Calculated properties

Q: What does TPSS give for Zr₃MoAu₂ (P4/mmm, tetragonal) (remark: doubtful: it includes the strain energy of another functional's geometry)?
A: The formation energy from the elements is -0.39 eV atom⁻¹.

Task: estimate the vdW-DF3-opt1 result for A15 Nb₃Pt (remark: doubtful: it includes the strain energy of another functional's geometry).
Answer: formation energy from the elements -0.41 eV atom⁻¹